DFT (r2SCAN) gives SrHfO<sub>3</sub> in #63 (ε<sub>biax</sub> = +3% in the (001) plane, all other strains zero) an E(ε) − E(0) of 24.42 meV atom⁻¹ and a ⟨σ<sub>∥</sub>⟩ (tension positive) of 8.995 GPa.
r²SCAN+D3(BJ)-ATM gives thortveitite-type Sc<sub>2</sub>Si<sub>2</sub>O<sub>7</sub> (under biaxial strain of -3% in the (100) plane) an E(ε) − E(0) of 17.04 meV atom⁻¹ and a ⟨σ<sub>∥</sub>⟩ (tension positive) of -8.019 GPa.
DFT (r2SCAN) predicts that pyrite-type ZnO<sub>2</sub> (under biaxial strain of +1% in the (001) plane) has an E(ε) − E(0) of 1.534 meV atom⁻¹ and a ⟨σ<sub>∥</sub>⟩ (tension positive) of 2.491 GPa.
MACE-MPA-0 (machine-learned potential) gives W<sub>2</sub>SO<sub>5</sub> in #99 (ε<sub>biax</sub> = +1.5% in the (110) plane, all other strains zero) (remark: doubtful: it relaxed to a cell whose proportions differ from the given one's by over 8%) an E(ε) − E(0) of 2.097 meV atom⁻¹ and a ⟨σ<sub>∥</sub>⟩ (tension positive) of 1.645 GPa.
PET-MAD-S 1.6+D3(BJ) (machine-learned potential) predicts that Sn<sub>2</sub>HfGeN<sub>4</sub> in #8 (under uniaxial strain of +3% in the [010] direction) has an E(ε) − E(0) of 7.617 meV atom⁻¹ and a uniaxial normal stress (compression negative) of 5.305 GPa.
PET-MAD-S 1.6 (machine-learned potential) gives CdZn<sub>3</sub>W<sub>4</sub>O<sub>16</sub> in #3 (ε<sub>biax</sub> = +2% in the (100) plane, all other strains zero) an E(ε) − E(0) of 7.603 meV atom⁻¹ and a ⟨σ<sub>∥</sub>⟩ (tension positive) of 4.881 GPa.
rVV10 gives SrPb<sub>2</sub>O<sub>2</sub>I<sub>2</sub> in #12 (under biaxial strain of +2% in the (001) plane) an E(ε) − E(0) of 4.305 meV atom⁻¹ and a ⟨σ<sub>∥</sub>⟩ (tension positive) of 1.185 GPa.
r²SCAN+D3(BJ) predicts that CdI2-type SiS2 in P-3m1 (+0.75% uniaxial strain along [11-20]) has an E(ε) − E(0) of 0.605 meV atom⁻¹ and a uniaxial normal stress (compression negative) of 1.496 GPa.
SevenNet-0 (machine-learned potential) predicts that Ag<sub>2</sub>SnPbBr<sub>6</sub> in #8 (ε<sub>biax</sub> = +2% in the (001) plane, all other strains zero) has an E(ε) − E(0) of 3.230 meV atom⁻¹ and a ⟨σ<sub>∥</sub>⟩ (tension positive) of 0.322 GPa.
LAK gives Ba<sub>3</sub>OS<sub>2</sub> in #164 (under uniaxial strain of +0.8% in the [1-100] direction) an E(ε) − E(0) of 0.241 meV atom⁻¹ and a uniaxial normal stress (compression negative) of 0.366 GPa.
MACE-MPA-0 (machine-learned potential) gives HfGeO<sub>4</sub> in #65 (under biaxial strain of +1% in the (001) plane) an E(ε) − E(0) of 2.172 meV atom⁻¹ and a ⟨σ<sub>∥</sub>⟩ (tension positive) of 3.068 GPa.
DFT (PBEsol) predicts that Ga3P2As in I-4m2 (-1% biaxial strain in the (001) plane) has an E(ε) − E(0) of 2.024 meV atom⁻¹ and a ⟨σ<sub>∥</sub>⟩ (tension positive) of -1.369 GPa.
DFT (r2SCAN) predicts that Ba<sub>2</sub>AgAuO<sub>4</sub> in #12 (under +3.38% shear between [100] and [001]) has an E(ε) − E(0) of 2.217 meV atom⁻¹ and a shear stress of 1.172 GPa.
PET-OMat-S (machine-learned potential) gives Hf<sub>3</sub>SnO<sub>8</sub> in #121 (under biaxial strain of +1.2% in the (001) plane) an E(ε) − E(0) of 5.023 meV atom⁻¹ and a ⟨σ<sub>∥</sub>⟩ (tension positive) of 5.790 GPa.
MACE-MPA-0 (machine-learned potential) gives Ir<sub>2</sub>Ni in #164 (under uniaxial strain of -1% in the [11-20] direction) an E(ε) − E(0) of 2.025 meV atom⁻¹ and a uniaxial normal stress (compression negative) of -4.869 GPa.
WC predicts that KTlI<sub>2</sub> in #160 (under uniaxial strain of +4.5% in the [11-20] direction, other dimensions fixed) has an E(ε) − E(0) of 4.706 meV atom⁻¹ and a uniaxial normal stress (compression negative) of 0.766 GPa.
vdW-DF-cx predicts that spinel CdIn<sub>2</sub>O<sub>4</sub> (ε<sub>biax</sub> = +2% in the (110) plane, all other strains zero) has an E(ε) − E(0) of 10.11 meV atom⁻¹ and a ⟨σ<sub>∥</sub>⟩ (tension positive) of 5.509 GPa.
AM05 gives Ag2Ga2S3Te in C2 (+1.5% biaxial strain in the (010) plane) an E(ε) − E(0) of 1.954 meV atom⁻¹ and a ⟨σ<sub>∥</sub>⟩ (tension positive) of 0.947 GPa.
hybrid DFT (HSE06) gives CuZn<sub>3</sub>Te<sub>4</sub> in #215 (under biaxial strain of -1% in the (110) plane) an E(ε) − E(0) of 1.229 meV atom⁻¹ and a ⟨σ<sub>∥</sub>⟩ (tension positive) of -0.723 GPa.
DFT (r2SCAN) predicts that CsMg<sub>4</sub>PAs<sub>2</sub> in #123 (under biaxial strain of +2% in the (100) plane) has an E(ε) − E(0) of 4.617 meV atom⁻¹ and a ⟨σ<sub>∥</sub>⟩ (tension positive) of 1.352 GPa.
r²SCAN+SOC gives BaZnO<sub>2</sub> in #152 (under uniaxial strain of -3.6% in the [0001] direction, other dimensions fixed) an E(ε) − E(0) of 9.612 meV atom⁻¹ and a uniaxial normal stress (compression negative) of -5.228 GPa.
PET-OMat-S+D3(BJ) (machine-learned potential) gives BaAlGaSe4 in Ama2 (+1.5% uniaxial strain along [001]) an E(ε) − E(0) of 1.324 meV atom⁻¹ and a uniaxial normal stress (compression negative) of 0.993 GPa.
DFT (r2SCAN) predicts that Al<sub>3</sub>AsSb<sub>2</sub> in #119 (under uniaxial strain of +3% in the [001] direction, other dimensions fixed) has an E(ε) − E(0) of 7.026 meV atom⁻¹ and a uniaxial normal stress (compression negative) of 2.734 GPa.
DFT (r2SCAN) gives LaLuO3 in Pnma (+2% biaxial strain in the (001) plane, other dimensions held) an E(ε) − E(0) of 12.11 meV atom⁻¹ and a ⟨σ<sub>∥</sub>⟩ (tension positive) of 6.340 GPa.